Calculated properties

| compound | space group | method | result |
|---|---|---|---|
| Hf4GaBi | I422, tetragonal | DFT (r2SCAN) | nearest neighbours (Ga–Bi) 2.74 Å; nearest neighbours (Hf–Hf) 2.90 Å |
| dilanthanum tritelluride | I-42d, tetragonal | r2SCAN+rVV10 | nearest neighbours (La–Te) 3.22 Å |
| NaGaSn2F8 | P-1, triclinic | DFT (r2SCAN) | nearest neighbours (Ga–F) 1.86 Å; nearest neighbours (Sn–F) 2.11 Å; nearest neighbours (Na–F) 2.27 Å |
| RhPt14Sb | Cmmm | DFT (r2SCAN) | nearest neighbours (Pt–Pt) 2.71 Å; nearest neighbours (Rh–Sb) 2.72 Å |